{"compound": "triclinic Zr₇P₄O₈", "space_group": "P1̄, triclinic", "system": "+1% strain applied along the [010] axis", "method": "HSE06@PBE", "computed band gap [eV]": 1.38}
{"compound": "LiInO2", "space_group": "P4/mmm", "system": "at 20 GPa", "method": "rev-vdW-DF2", "density of states within about 0.2 eV of the Fermi level [states/eV per atom]": 0.051}